Simulation summary

alpha-aluminum oxide [R3̄c], Tc_Al center, in the q = -2 charge state by r²SCAN => Bader charge of O (mean over 6 atoms 2.1 Å from the defect's centre) -1.61 e, Bader charge of Al (one atom 2.5 Å from the defect's centre) 2.51 e, Bader charge of Al (mean over 3 atoms 2.7 Å from the defect's centre) 2.51 e, Bader charge of O (mean over 3 atoms 3.3 Å from the defect's centre) -1.68 e, Bader charge of Al (mean over 2 atoms 3.3 Å from the defect's centre) 2.51 e, Bader charge of O (one atom 4.3 Å from the defect's centre) -1.67 e
dissociation of adsorbed CCCHCHCC into adsorbed CCCHCCC and H on the Al/Ir-terminated IrAl(110) surface by harmonic transition-state theory on rev-vdW-DF2 (remark: this method missed its lab check on barriers; a much lower path may exist) => log10 of the forward rate constant in s⁻¹ (200 °C) -6.4, log10 of the forward rate constant in s⁻¹ (300 °C) -2.8, log10 of the forward rate constant in s⁻¹ (400 °C) -0.3, log10 of the backward rate constant in s⁻¹ (300 °C, per site at unit coverages) 2.8
Zn/Ta co-substituted GaN in the layered hexagonal phase, kept flat, with cation-site fractions of 16.7% and 8.33%, respectively, cell and ions relaxed to zero stress, single Ga₃₆Zn₈Ta₄N₄₈ SQS cell by HSE06 on r2SCAN+rVV10 geometries (remark: not checked against measurements) => highest filled level relative to the wurtzite phase's (aligned at the anions) 0.03 eV, lowest empty level relative to the wurtzite phase's (aligned at the anions) -0.16 eV
methylated amorphous SiO2 (a model of SiOCH), with 2.8 Si-CH3 and 1.4 OH per nm², reaction C5H9O2* + H2 → tBuCOOH + H* at a full inhibitor layer of pivalic acid (bound by tBuCOOH + OH* → C5H9O2* + H2O; 0.7 per nm²), 1.45 nm² cell, gas at 10 Pa by transition-state theory on HSE06-D3(BJ)//r2SCAN+rVV10 (remark: r2SCAN+rVV10 missed its lab check on layers' densities and losses; one patch of a glass that a learned potential made; the slab may have a lower form) => Arrhenius activation energy of the reaction from the adsorbed state (250 °C) 1.76 eV, log10 of the rate constant of the reaction from the adsorbed state in s⁻¹ (250 °C) -7.9, log10 of the reverse rate constant in s⁻¹ (250 °C) 3.6, log10 of the reaction probability per collision (250 °C) -19.6
gas-phase ion-pair formation e⁻ + SiH3(hmds) → SiH3⁻ + hmds⁺ (rearranged) + e⁻, hmds: bis(trimethylsilyl)amido by PBE0-D3(BJ)//ωB97X-D3(BJ) (remark: not checked against measurements) => thermochemical threshold energy at 0 K 8.69 eV
tetragonal (P42/nmc) phase of Hf₀.₅Zr₀.₅O₂ doped with Sb on 18.8% of cation sites, with 4.69% of the O sites vacant for charge compensation, cell and ions relaxed to zero stress, single Hf₁₃Zr₁₃Sb₆O₆₁ SQS cell by LDA (remark: the same calculation in r2SCAN+rVV10 missed its lab check; the tetragonal cell is distorted, and is tetragonal only on average) => energy relative to the polar Pca21 phase -21.3 meV per formula unit
silyl-transfer reaction RhCl(CO)₂ + SiHCl₃ → Rh(SiCl₃)(CO)₂ + HCl in the gas phase by ωB97M-V//ωB97X-D3(BJ) (remark: not checked against measurements) => reaction enthalpy at 298 K 5.6 kJ/mol, Gibbs energy of reaction at 100 °C and 1 bar 15.7 kJ/mol, Gibbs energy of reaction at 200 °C and 1 bar 19.0 kJ/mol, Gibbs energy of reaction at 300 °C and 1 bar 22.2 kJ/mol, Gibbs energy of reaction at 400 °C and 1 bar 25.5 kJ/mol
gas-phase dissociative ionization e⁻ + ZnH(tBu) → Zn(tBu) + H⁺ + 2 e⁻ by CCSD(T)//ωB97X-D3(BJ) (remark: not checked against measurements) => thermochemical threshold energy at 0 K 16.81 eV
AlCl₃ on the InP(100) 2×2 reconstruction, P-dimer terminated, one H per dimer, molecular adsorption, coverage 0.72 nm⁻² by rev-vdW-DF2//r2SCAN+rVV10 (remark: not checked against measurements) => adsorption energy (against half a free Al2Cl6 molecule) -1.01 eV
Sc2Ni2Sn [P4/mbm], r2SCAN structure by r2SCAN with spin–orbit coupling => product ρλ of resistivity and mean free path (constant mean free path, along a) 18.6 ×10⁻¹⁶ Ω m², product ρλ of resistivity and mean free path (constant mean free path, along c) 7.52 ×10⁻¹⁶ Ω m², product ρλ of resistivity and mean free path (constant mean free path, from the conductivity's mean over directions) 12.5 ×10⁻¹⁶ Ω m²
wurtzite aluminum nitride, V_Al-Hf_Al pair, most stable configuration of each charge state by HSE06 (remark: not checked against measurements) => change in formation energy at a hydrostatic volume change of -1.5% (charge -1, Fermi level at the valence band top) 188 meV, change in formation energy at a hydrostatic volume change of +1.5% (charge -1, Fermi level at the valence band top) -197 meV, change in formation energy at -2% biaxial strain in the (001) plane (charge -1, Fermi level at the valence band top) 883 meV, change in formation energy at +2% biaxial strain in the (001) plane (charge -1, Fermi level at the valence band top) -990 meV, change in formation energy at -1% strain under uniaxial stress along [100] in the most favourable orientation (charge -1, Fermi level at the valence band top) 154 meV, change in formation energy at +1% strain under uniaxial stress along [100] in the most favourable orientation (charge -1, Fermi level at the valence band top) -184 meV
the reaction TiCl* → Ti* + Cl* on Si/Ti-terminated C54-TiSi2(131) (axes a < b < c) by harmonic transition-state theory on r2SCAN+rVV10//rev-vdW-DF2 (remark: the same calculation in rev-vdW-DF2 missed its lab check on barriers) => log10 of the forward rate constant in s⁻¹ (200 °C) 3.0, log10 of the forward rate constant in s⁻¹ (300 °C) 4.7, log10 of the forward rate constant in s⁻¹ (400 °C) 5.8, log10 of the backward rate constant in s⁻¹ (300 °C, per site at unit coverages) 10.4